First-principles data

Crystal; Symmetry; Case; Method; Remark; Result
F occupying the oxygen site in amorphous 2:1:2 In-Ga-Zn oxide; -; -; HISS; "a learned potential made the glass; not checked against measurements; some sites trap no further electrons; some of its traps are shallow in r2SCAN, and may ionise in a larger cell"; transition energy E(+1/-1), standard deviation over sites 0.35 eV
hydroxylated (-111) surface of monoclinic ZrO2, with 4.5 bridging OH groups per nm²; -; "tricarbonyl(trimethylenemethane)ruthenium adsorbed on a full inhibitor layer of butylphosphonic acid (bound by BuPO3H2 + OH* → PC4H10O3* + H2O; 4.5 per nm²), supercell area 1.33 nm², p_gas = 10 Pa"; transition-state theory on HSE06-D3(BJ)//r2SCAN+rVV10; "not checked against measurements; the reference layer relaxed to a lower form; with estimated vibrations"; log10 of the equilibrium fractional coverage by the intact molecule at 250 °C, ignoring reactions -8.8
non-crystalline Si3N4 with 4.3 surface NH2 and 4.3 surface NH per square nanometer; -; MoOF4 adsorbed, 1.16 nm² supercell; r2SCAN+rVV10; "not checked against measurements; an electron probably moves on adsorption; one patch of a glass that a learned potential made; the slab has a lower form"; ΔE_ads for the molecularly adsorbed state (negative = stable) -1.54 eV
reaction 1/2 [RhCl3]2(g) + 3/2 SiH4(g) → Rh(s) + 3/2 SiCl2(g) + 3 H2(g); -; -; rev-vdW-DF2; this method missed its lab check, putting depositions too far uphill; "ZPE-uncorrected reaction energy (electronic energies only) -2.00 eV; ΔG at 200 °C with each gas at 1 bar -3.63 eV; ΔG at 300 °C with each gas at 1 bar -3.93 eV; ΔG at 400 °C with each gas at 1 bar -4.24 eV"
Pd2Si; P-62m; off-stoichiometric, +0.2 at.% Si; r2SCAN + transition-state theory with r2SCAN vibrations; "this method missed its lab check on diffusion in compounds; the vibrations may not be converged with the k-points; a lower path may exist; the crystal distorts easily, so it may depend on the cell; may be far off, as the crystal is nearly unstable"; "log10 D of Si (D in cm²/s, net transport, not tracer) at 100 °C, perpendicular to the c axis -32.3; log10 D of Si (D in cm²/s, net transport, not tracer) at 300 °C, perpendicular to the c axis -21.6; log10 D of Si (D in cm²/s, net transport, not tracer) at 400 °C, perpendicular to the c axis -18.7; frequency factor D0 for net silicon transport perpendicular to the c axis (not tracer diffusion) 0.02 cm²/s"
GaSb; F-43m; 30° Shockley partial, Burgers vector 1/6⟨112⟩, line along ⟨110⟩, glide plane (111), core structure: glide set, with its core atoms paired along the line, dipole array with cores 21 Å apart; r²SCAN; the same calculation in HSE06 missed its lab check; "energy of the highest occupied state above the bulk valence band maximum, taken over both cores, for a bulk band gap of 0.42 eV 0.08 eV; LUMO energy above the bulk valence-band edge, both cores considered, with a bulk bandgap of 0.42 eV 0.36 eV"
densified SiO2 glass; -; one Ar atom, single-cell bottleneck in a ring containing 10 silicon and 10 oxygen atoms, center-to-nearest-atom distance 1.99 Å in the pristine glass, closest approach 2.53 Å between Ar and O; PBE0-D3(BJ) on r2SCAN+rVV10 geometries; "not checked against measurements; the glass is a bond-switching model"; "permeation barrier (highest point on the lowest-barrier path through the glass, relative to the free gas) 2.39 eV; Ea for diffusion (highest transition state on the easiest route through the glass vs. the most stable site) 2.26 eV"
gas-phase ion-pair process e⁻ + HfF2(NH2) → HfF2⁺ + NH2⁻ + e⁻; -; -; ωB97M-V//ωB97X-D3(BJ); not checked against measurements; 0 K thermochemical threshold energy 11.42 eV
Ru(0001), with a quarter layer of O in hcp hollows (2×2); -; Si atom (bonded to C and 3 Cl) of intact adsorbed Si(nPr)Cl3, coverage 0.99 per nm²; r2SCAN on r2SCAN+rVV10 geometries; at best metastable, as a reacted form is lower; "Q_Bader of Si (ground state) 2.81 e; atoms-in-molecules (AIM) charge on Si with the core vacancy present and its charge counted 1.87 e; change in adsorbate Bader electron population from the ground state to the core-hole state (overestimates electron transfer) 0.62"
aqueous [Ce(C2H4NO2)(H2O)7]²⁺; -; "tricapped trigonal prismatic, doublet, ligand bound by 2 carboxyl O; ligand, in any protonation state: glycinate"; B3LYP-D4/C-PCM with no outer waters; -; highest harmonic frequency 3840 cm⁻¹
hexagonal La2O3; P-3m1; Zr_La, N↑ − N↓ equivalent to 0 μB at q = +1 and 1 μB at q = 0, higher-lying local minimum at q = +1; r2SCAN + one-dimensional multiphonon theory with HSE06 coupling; "from an extrapolated curve; near or past the s-wave limit, so it only shows fast capture; such values missed their lab check badly, and real capture can be far faster"; direct multiphonon electron capture cross-section at 300 K, charge state +1 7e-15 cm²
parallel-stacked 6-layer WS2 with an AbA BcB AbA BcB AbA BcB sequence; -; anion positions in capital letters, lowest atomic plane first; HSE06 on r2SCAN+rVV10 geometries; not checked against measurements; "VBM weight on layer 6 from the bottom 3 %; vacuum-aligned CBM at K (top-side vacuum reference) -3.851 eV; contribution of layer 1 from the bottom to the conduction band minimum 0.00 %; contribution of layer 2 from the bottom to the conduction band minimum 0.00 %; contribution of layer 3 from the bottom to the conduction band minimum 50 %; contribution of layer 4 from the bottom to the conduction band minimum 0.00 %"
gaseous SH(NMe2)⁺; -; doublet, cation of: (dimethylamido)hydridosulfur; ωB97X-D3(BJ); -; "S–H interatomic distance (central atom to ligand) 1.345 angstrom; internuclear separation R(S–N) 1.630 angstrom; H–S–N angle 97 °"
gas-phase dissociation GaMeI2 → GaI2 + CH3; -; -; B2GP-PLYP-D3(BJ)//ωB97X-D3(BJ); not checked against measurements; D_0 2.91 eV
amorphous Ta2O5 with 4.7 OH per 100 Å² of surface; -; reaction O-H* + MoF6 → O-MoF5* + HF, supercell area 1.27 nm², p_gas = 10 Pa; transition-state theory on HSE06-D3(BJ)//r2SCAN+rVV10; "r2SCAN+rVV10 missed its lab check on sticking probabilities; a lower path may exist; a proton moves first, over the path's highest saddle; includes a surface proton's move; one patch of a glass that a learned potential made; other bonds change too; the slab has a lower form"; "lg(r_net / s⁻¹) per site, competing pathways excluded, T = 150 °C 4.2; lg(r_net / s⁻¹) per site, competing pathways excluded, T = 250 °C 4.2; lg(r_net / s⁻¹) per site, competing pathways excluded, T = 350 °C 4.1; lg(r_net / s⁻¹) per site, competing pathways excluded, T = 450 °C 3.8"
Si dangling bond (backed by three Si) with added SH near the interface of HfO2 on Si(001); -; in the silicon, 0.6 Å away from interface 1 with HfO2, top (001) face; HSE06; "one site in one model; shallow levels aren't counted; a lower structure may be missing"; Fermi-level-independent charge state within the band gap of Si 0.00 e